monoclinic RuSc2Si2 (C2/m) by DFT (r2SCAN) → r2SCAN resistivity of a square wire of width 8 nm at 300 K 105.7 μΩ·cm
monoclinic RhNi3Si4 (Pm) by DFT (r2SCAN) → r2SCAN resistivity of a square wire of width 8 nm at 300 K 26.7 μΩ·cm